First-principles data

crystal; functional; remark; lg(k_fwd/s⁻¹) at 200 °C; lg(k_fwd/s⁻¹) at 300 °C; lg(k_fwd/s⁻¹) at 400 °C; log10 of the site-normalized backward rate constant in s⁻¹ at unit coverages, 300 °C
loss of one H atom from adsorbed N(CH3)2 to the surface, forming CH3NCH2* and H*, on Al-terminated Al3Ta(110); harmonic transition-state theory on rev-vdW-DF2; this method missed its lab check on barriers; -0.1; 2.3; 4.0; 9.9